First-principles data

[PBEsol ΔSCF on r2SCAN geometries] rhombohedral LaAlO3 (space group R-3c), Hf on Al's site next to a vacancy of La, charge -2, atom: Hf with 6 O at 1.97 to 2.07 Å, part of the defect (remark: such values missed their lab check, which had only other elements; the frozen core may make Hf's shifts 10 to 20% too large): Hf 4f BE shift referenced to the hafnium-on-aluminum defect with charge +1 = -0.33 eV
[PBEsol ΔSCF on r2SCAN geometries] cubic Y2O3 (space group Ia-3, No. 206), Hf–Ge complex (Hf(Y)–Ge(Y)), charge -2, on the Y site with 6 O at 2.28 Å and the Y site with 6 O at 2.25 to 2.33 Å, atom: Hf with 6 O at 1.97 to 2.22 Å, part of the defect (remark: such values missed their lab check, which had only other elements; the frozen core may make Hf's shifts 10 to 20% too large; less sure, as charge may have moved towards the hole): Hf 4f BE shift referenced to the hafnium-on-yttrium defect with charge +1 = -1.24 eV
[r2SCAN ΔSCF on HSE06 geometries] amorphous HfO2 on amorphous In3GaZn2O8, Hf atom (bonded to 5 O at 2.01 to 2.13 Å; 2.3 Å from the defect's centre; 1.0 Å into the amorphous HfO2 from the interface) at an O vacancy (charge 0; 0.4 Å into the amorphous HfO2 from the interface) in a stack (remark: atoms' shifts narrowly missed their lab check; one small model of the interface; the frozen core made Hf's shifts 21% too large in test molecules): ΔE_B(Hf 4f) referenced to the average line position inside the a-HfO2 layer without the defect = 0.08 eV
[HSE06 ΔSCF] HfO2-on-silicon system with (001) substrate orientation, Hf atom (bonded to 5 O at 1.99 to 2.24 Å; 2.1 Å from the defect's centre; 3.0 Å into the amorphous HfO2 from the interface) at an O vacancy (charge 0; 3.2 Å into the amorphous HfO2 from the interface) in a stack (remark: atoms' shifts narrowly missed their lab check; one small model of the interface; the frozen core made Hf's shifts 21% too large in test molecules): Hf 4f chemical shift relative to the same atom in the absence of the defect = -0.72 eV